Simulation summary

r²SCAN+rVV10 predicts that Sb3SCl7 (Cm) has a nearest neighbours (Sb–Cl) of 2.39 Å and a nearest neighbours (Sb–S) of 2.52 Å. r²SCAN+rVV10 gives ordered Rb0.25K0.25Na0.5Br (P2/m) a nearest neighbours (Na–Br) of 2.99 Å, a nearest neighbours (K–Br) of 3.27 Å and a nearest neighbours (Rb–Br) of 3.32 Å. r²SCAN+rVV10 gives NaSr2SbBr8 (P2/m) a nearest neighbours (Sb–Br) of 2.80 Å, a nearest neighbours (Na–Br) of 2.85 Å and a nearest neighbours (Sr–Br) of 2.97 Å. r2SCAN predicts that V2MoMn3 (P4/mmm) has a nearest neighbours (V–Mn) of 2.57 Å and a nearest neighbours (Mo–Mn) of 2.64 Å.